Calculated properties

Formula, Space group, Case, Method, a [Å], Unit cell dimension b [Å], Unit-cell edge length c [Å], Average nearest-neighbor distance at the 4-coordinate dopant site [Å], Relative change in mean atomic volume [%]
GeSi4, Imma, "Bi substituting for Ge, 1 in 6", DFT-PBE, 3.926, 3.925, 27.80, 2.669, 1.989